Calculated properties

ThCr2Si2-type BaZn2As2 (101) (11.7 Å film) was studied in GGA-PBEsol, where its mean NN distance equals 2.660 angstrom, its height difference between the highest and lowest nuclei in the film equals 10.66 angstrom and its shortest interatomic distance d_min equals 2.408 angstrom.